With HSE06 ΔSCF on r²SCAN+rVV10 geometries, we obtain for a C atom (bonded to 3 H and Al; one of 2 alike) of intact adsorbed AlMe2(OiPr) on fluorinated m-HfO2(-111) at a coverage of 18.3 F atoms nm⁻² (adsorption density 0.76 nm⁻²) (remark: its lab check passed, but had no case like this; the surface is metastable, as it has a lower form; a bond of the surface opens) a core-level C 1s binding energy (from the vacuum level of the adsorbate-free surface, calibrated to one measured line) of 289.54 eV.
With r²SCAN ΔSCF on r²SCAN+rVV10 geometries, we obtain for a C atom (in CH4Al; bonded to 3 H and Al) of the adsorbed product of the step O-AlMe(OiPr)* → O-AlHMe* + Me2C=O (earlier: AlMe2(OiPr) monomer binds at O-H and loses Me as CH4) on (101) surface of α-cristobalite SiO2 with a single-silanol density of 4.9 nm⁻² (adsorption density 0.61 nm⁻²) (remark: its lab check passed, but had no case like this; the product may have lower forms) a core-level C 1s binding energy (from the vacuum level of the adsorbate-free surface, calibrated to one measured line) of 288.92 eV.
Calculations on a C atom (bonded to 3 H and N) of intact adsorbed HNEtMe on Ir(111), with a quarter layer of O in fcc hollows (2×2) (coverage 0.98 per nm²) with RPBE ΔSCF on r²SCAN+rVV10 geometries (remark: its lab check passed, but had no case like this) yield a core-level C 1s binding energy (from the Fermi level, calibrated to one measured line) of 285.24 eV.
With PBEsol ΔSCF on r²SCAN+rVV10 geometries, we obtain for a C atom (in a molecule with no bond to the surface; bonded to O and Ru; one of 3 alike) of intact adsorbed tricarbonyl(1,3-cyclohexadiene)ruthenium on hydroxylated α-Al2O3(0001) (15.3 bridging OH/nm²) (adsorption density 0.73 nm⁻²) (remark: its lab check passed, but had no case like this; less sure, as electrons probably drifted into a level that the hole pulls down) a core-level C 1s binding energy (from the vacuum level of the adsorbate-free surface, calibrated to one measured line) of 292.10 eV.